Simulation summary

| Formula | Space group | Theory | Result |
|---|---|---|---|
| hexagonal Zr3CN2(10-11) slab | P6_3/mmc | DFT (r2SCAN) | E_surf 2.17 J m⁻² |
| trigonal Ni4MnRe4As2TeO28 | P312 | r2SCAN+U+rVV10 | ρ 5.98 g/cm3; E_hull (compound itself excluded from the hull) 23 meV per atom |
| triclinic Cu3Ga9O16 | P-1 | r2SCAN+U+rVV10 | ρ 6.03 g/cm3; E_hull (compound itself excluded from the hull) 36 meV per atom |
| monoclinic MnTiF8 | C2/m | r2SCAN+rVV10 | formation enthalpy -3.07 eV atom⁻¹ |
| rhombohedral HgZn6O7 | R3 | HSEsol | formation enthalpy -1.37 eV atom⁻¹ |
| cubic MgPd3B | Pm-3m | DFT (r2SCAN) | formation enthalpy -0.45 eV atom⁻¹ |
| hexagonal Be4TeO7 | P6_3mc | hybrid DFT (HSE06) | theoretical minimum direct band gap 4.65 eV; theoretical band gap in the presence of spin-orbit coupling 4.66 eV |
| orthorhombic VSbO5 | P2_12_12_1 | r2SCAN+rVV10 | B_0 50 GPa |